Calculated properties

| formula | space group | case | theory | result |
|---|---|---|---|---|
| InBiTe2 | R3m | Hg substituting for In, 1 in 7 | DFT-LDA | theoretical energy of the lowest unoccupied state relative to the highest occupied state 0.000 eV |
| B-V2O5 | C2/c | Pt substituting for V, 1 in 8 | DFT-LDA | theoretical energy of the lowest unoccupied state relative to the highest occupied state 0.187 eV |
| SeS | P212121, no. 19 | substitutional P on the S site (P_{S}) (site 2 of 2), 1/16 substitution | DD-r2SCANH | theoretical energy of the lowest unoccupied state relative to the highest occupied state 1.336 eV; net magnetic moment of the simulation cell (spin only) 1 Bohr magnetons; maximum site-projected spin moment 0.306 Bohr magnetons |
| Ge11Si | C2, no. 5 | neutral vacant Ge site (Va_{Ge}) (site 4 of 6), periodic cell with 48 atoms | GGA-PBEsol | theoretical energy of the lowest unoccupied state relative to the highest occupied state 0.000 eV |
| 1T-TiS2 | P-3m1 | W substituting for Ti, 1 in 9 | vdW-DF2 | theoretical energy of the lowest unoccupied state relative to the highest occupied state 0.000 eV |
| La5Ru3Ga2 | I213, no. 199 | substitutional Pb on the Ga site (Pb_{Ga}), 1/8 substitution | HSE06 hybrid DFT | theoretical energy of the lowest unoccupied state relative to the highest occupied state 0.000 eV |
| Li2MoOF5 | Cm | - | HSE06 hybrid DFT | theoretical energy of the lowest unoccupied state relative to the highest occupied state 3.316 eV; maximum site-projected spin moment 0.548 Bohr magnetons |
| PdSO4 | C2/c, no. 15 | substitutional H on the O site (H_{O}) (site 2 of 2), 1/32 substitution | DD-RSH-CAM | theoretical energy of the lowest unoccupied state relative to the highest occupied state 4.291 eV; net magnetic moment of the simulation cell (spin only) 1 Bohr magnetons; maximum site-projected spin moment 0.796 Bohr magnetons |